DFT results

Crystal; Space group; System; Theory; Average DOS within approximately ±0.4 eV of the Fermi level [states/eV per atom]
Ta₃Si₅C₈; P3m1; nitrogen on the carbon site (NC) (site 3 of 8), with 12.5% nitrogen; DFT-LDA; 0.330